First-principles data

r²SCAN predicts that an N dangling bond (backed by two Si and one Ga) with added H near the interface of Si3N4 on the polar faces of Al0.25Ga0.75N (1.3 Å into the amorphous Si3N4 from interface 1, the metal face, (0001), of Al0.25Ga0.75N against Si3N4) (remark: one site in one model; a lower structure may be missing; not checked against measurements) has a passivation energy referenced to molecular H$_{2}$ (negative = exothermic, E$_{F}$ at mid-gap of Al$_{0.25}$Ga$_{0.75}$N) of -1.39 eV.
HSE gives Cu_In with added H near the a-HfO$_{2}$/a-In$_{2}$O$_{3}$ interface (3.2 Å into the a-In$_{2}$O$_{3}$ from interface 1) (remark: one site in one model; includes a wider rearrangement of the stack; its depth differs with its charge; not checked against measurements) a passivation reaction energy at the midgap Fermi level of amorphous In$_{2}$O$_{3}$, chemical potential set by H$_{2}$ molecules (negative if exothermic) of -2.54 eV.
HSE gives a V_O–H complex near the m-HfO$_{2}$(001)/a-SiO$_{2}$ interface (0.6 Å into the a-SiO$_{2}$ from interface 1) (remark: one site in one model; the passivant doesn't stay bonded at the defect; a nearby site is lower; a lower state of another sort isn't counted; includes a wider rearrangement of the stack; not checked against measurements) a passivation reaction energy (negative if exothermic) exchanging atoms with H2 molecules (Fermi level at mid-gap of monoclinic HfO2) of 0.45 eV.
r²SCAN predicts that an O-vacancy–2H complex near the Al$_{2}$O$_{3}$/In$_{0.5}$Ga$_{0.5}$As(001) interface, In$_{0.5}$Ga$_{0.5}$As cation-terminated (0.1 Å below interface 1 on the In$_{0.5}$Ga$_{0.5}$As side, top Al$_{2}$O$_{3}$/cation-terminated In$_{0.5}$Ga$_{0.5}$As(001) interface) (remark: one site in one model; not checked against measurements) has a passivation energy referenced to molecular H$_{2}$ (negative = exothermic, E$_{F}$ at mid-gap of In$_{0.5}$Ga$_{0.5}$As) of 0.26 eV.
r²SCAN predicts that an O vacancy with added H near the Al$_{2}$O$_{3}$/As-terminated GaAs(001) interface (in amorphous Al$_{2}$O$_{3}$, 1.8 Å from interface 1, where the upper (001) face of GaAs, terminated by As, meets Al$_{2}$O$_{3}$) (remark: one site in one model; not checked against measurements) has a passivation energy referenced to molecular H$_{2}$ (negative = exothermic, E$_{F}$ at mid-gap of GaAs) of -0.32 eV.
r²SCAN predicts that a Ga vacancy with added 2 H near the interface of Al2O3 on GaN(0001) (0.8 Å into the GaN from interface 1, the Ga face, (0001), of GaN against Al2O3) (remark: one site in one model; not checked against measurements) has a passivation energy referenced to molecular H$_{2}$ (negative = exothermic, E$_{F}$ at mid-gap of GaN) of -4.93 eV.
HISS predicts that Ti on Si's site with added H near the interface of nitrided SiO2 on the polar faces of 4H-SiC (nitrided SiO$_{2}$/4H-SiC interface 1 (Si face, (0001)), 3.1 Å into the 4H-SiC) (remark: one site in one model; its depth differs with its charge; not checked against measurements) has an energy of the passivation reaction with atoms taken from or returned to H$_{2}$ molecules, for a Fermi level in the middle of the 4H-SiC band gap (negative when exothermic) of 0.30 eV.